Simulation summary

## Rb3Ca2NpO6 (C2/m)
r2SCAN results
saturation magnetization: 0.11 T

## ScNi2Pt (P4/mmm)
r2SCAN results
interband part of Im ε(ω) at a photon energy of 3 eV: 19
interband part of Im ε(ω) at a photon energy of 5 eV: 7.1

## EuNiAl9 (P63/mmc)
r2SCAN results
Eu 5d orbital occupancy per atom: 1.7
barycentre of the filled part of the Eu 5d band referenced to the Fermi energy: -3.05 eV
Eu 4f orbital occupancy per atom: 6.9
barycentre of the filled part of the Eu 4f band referenced to the Fermi energy: -0.56 eV
Ni 3d orbital occupancy per atom: 8.9
barycentre of the filled part of the Ni 3d band referenced to the Fermi energy: -3.07 eV

## CsNa2TaO4 (I-42m)
r2SCAN results
volume: 17.9 Å^3/atom

## (H3O)C2O2Cl3·5H2O (P-1)
r2SCAN+rVV10 shifted to the HSE06 gap results
principal refractive index at 589 nm (14° from b): 1.54
principal refractive index at 589 nm (axis inclined 21° to c): 1.56
index of refraction at 14° to the a-axis for a wavelength of 589 nm: 1.62

## Ra2AmTaO6 (I4/m)
r2SCAN results
electron effective mass m*: 3.70 m₀

## Tm4B3C4 (P-1)
r2SCAN results
mean atoms-in-molecules (AIM) charge on Tm: 1.80 e
mean atoms-in-molecules (AIM) charge on B: 0.75 e
mean atoms-in-molecules (AIM) charge on C: -2.37 e

## CsRb2NpF8 (I-4m2)
r2SCAN results
energy separation to the next valence band of the same spin: 0.00 eV
energy separation between the spin-up and spin-down valence-band maxima: 1.68 eV

## BiSe2 (C2/m)
r2SCAN+rVV10 results
elastic stiffness constant C46: -2.5 GPa

## MgPd6Si4 (P-6m2)
r2SCAN results
mean atoms-in-molecules (AIM) charge on Mg: 1.64 e
mean atoms-in-molecules (AIM) charge on Pd: -0.62 e
mean atoms-in-molecules (AIM) charge on Si: 0.51 e

## Hf3Mn (Immm)
r2SCAN results
density of states at the Fermi level: 0.48 per eV per atom

## KZnAuTe2 (Cmme)
r2SCAN+rVV10 results
electric field gradient V_zz at K: 1.27 ×10²¹ V/m²
EFG asymmetry parameter η at the K site: 0.54
magnitude of the K quadrupole coupling constant: 1.85 MHz
K NQR frequency ν_NQR (highest line): 0.968 MHz
electric field gradient V_zz at Zn: -1.05 ×10²¹ V/m²
EFG asymmetry parameter η at the Zn site: 0.22

## C10H10CdCl4N2 (C2/c)
r2SCAN+rVV10 results
formation enthalpy: -0.32 eV per atom

## Ni2Ir (Immm)
r2SCAN results
volume-normalized absorption cross section of a small nanosphere in water (400–700 nm): 10 μm²/μm³
volume-normalized absorption cross section of a small nanosphere in water (700–1350 nm): 2.7 μm²/μm³

## C2HCsN8 (Pc)
HSE06 results
calculated minimum direct band gap: 5.08 eV
calculated SOC-corrected band gap: 5.08 eV

## Sr2Cu3GaSn4 (P-4m2)
r2SCAN results
electric field gradient V_zz at Sr: 2.51 ×10²¹ V/m²
EFG asymmetry parameter η at the Sr site: 0.74
magnitude of the Sr quadrupole coupling constant: 18.5 MHz
Sr NQR frequency ν_NQR (highest line): 2.94 MHz
electric field gradient V_zz at Ga: -4.08 ×10²¹ V/m²
EFG asymmetry parameter η at the Ga site: 0.00

## K2La2SnS6 (C2/m)
r2SCAN+rVV10 results
E above hull: 96 meV atom⁻¹
cohesive energy: 4.60 eV per atom
calculated density: 3.44 g cm⁻³
DFT+SOC formation energy: -1.669 eV per atom

## Tb3Rh4Ge13 (Pm-3n)
r2SCAN results
average volume of terbium atoms by Bader partitioning: 16.2 Å^3
average volume of rhodium atoms by Bader partitioning: 18.1 Å^3
average volume of germanium atoms by Bader partitioning: 18.4 Å^3

## Ba2CoCuN (P4/mmm)
r2SCAN results
volume-normalized absorption cross section of a small nanosphere in water (400–700 nm): 20 μm²/μm³
volume-normalized absorption cross section of a small nanosphere in water (700–1350 nm): 10 μm²/μm³

## RhCuZnGa (Pmmm)
r2SCAN results
unscreened intraband plasma energy: 6.38 eV
minimum Drude plasma frequency over polarization directions: 5.70 eV
lowest plasmon energy ħω_pl: 16.46 eV
localized surface plasmon resonance quality factor −ε_1/ε_2 at 633 nm: 0.62
solar absorptance of an opaque sample: 37 %
daylight transmittance of a 10 nm film: 48 %

## Ba6PtS5 (C2/m)
r2SCAN+rVV10 results
elastic stiffness constant C44: 34.9 GPa
elastic stiffness constant C55: 34.9 GPa
elastic stiffness constant C66: 26.3 GPa
elastic stiffness constant C15: -12.1 GPa
elastic stiffness constant C25: 12.1 GPa
elastic stiffness constant C35: 0.0 GPa

## ZrRhIrIn (I-4m2)
r2SCAN results
interband part of Im ε(ω) at a photon energy of 0.5 eV: 18
interband part of Im ε(ω) at a photon energy of 0.75 eV: 14
interband part of Im ε(ω) at a photon energy of 1 eV: 15
interband part of Im ε(ω) at a photon energy of 1.25 eV: 16
interband part of Im ε(ω) at a photon energy of 1.5 eV: 16
interband part of Im ε(ω) at a photon energy of 2 eV: 24

## K4Ge2O[B4O8(OH)]2 (C2/c)
r2SCAN results
minimum H–O interatomic distance: 0.97 angstrom
minimum B–O interatomic distance: 1.36 angstrom
minimum Ge–O interatomic distance: 1.73 angstrom
minimum K–O interatomic distance: 2.66 angstrom

## Fe2CoAl4 (I4/mmm)
r2SCAN results
formation enthalpy: -0.21 eV per atom

## Mg2IrAg (P4/mmm)
r2SCAN results
elastic stiffness constant C11: 160 GPa
elastic stiffness constant C12: 78.6 GPa
elastic stiffness constant C13: 83.1 GPa
elastic stiffness constant C33: 97.6 GPa
elastic stiffness constant C44: 67.5 GPa
elastic stiffness constant C66: 77.4 GPa

## ScTi4N6 (Cmcm)
r2SCAN results
Sc 3d orbital occupancy per atom: 1.4
barycentre of the filled part of the Sc 3d band referenced to the Fermi energy: -4.08 eV
Ti 3d orbital occupancy per atom: 2.2
barycentre of the filled part of the Ti 3d band referenced to the Fermi energy: -4.51 eV
N 2p orbital occupancy per atom: 4.2
barycentre of the filled part of the N 2p band referenced to the Fermi energy: -4.40 eV

## Sr2PtSb2 (C2/m)
r2SCAN+rVV10 results
CIE 1976 lightness: 70
CIELAB red-green coordinate a*: -6
b*: 4
C*: 8

## TaMoFe (P4/nmm)
r2SCAN results
Fermi-level density of states g(E_F) in the presence of SOC: 0.54 per eV per atom

## Co2(OH)3Cl (C2/m)
r2SCAN+U results
mean atoms-in-molecules (AIM) charge on Co: 1.40 e
mean atoms-in-molecules (AIM) charge on O: -1.28 e
mean atoms-in-molecules (AIM) charge on H: 0.58 e
mean atoms-in-molecules (AIM) charge on Cl: -0.72 e

## Zn2Co3O8 (P63mc)
HSE06 results
largest absolute integrated magnetization in any Co atomic sphere: 0.82 μ_B
largest absolute integrated magnetization in any O atomic sphere: 0.18 μ_B

## NiPd2Pt (P4/mmm)
r2SCAN results
mean atoms-in-molecules (AIM) charge on Ni: 0.34 e
mean atoms-in-molecules (AIM) charge on Pd: -0.08 e
mean atoms-in-molecules (AIM) charge on Pt: -0.19 e

## K3TaPo3Se (R3m)
r2SCAN+rVV10 results
calculated minimum direct band gap: 1.24 eV
calculated SOC-corrected band gap: 0.86 eV
calculated smallest direct gap including spin–orbit coupling (SOC): 0.86 eV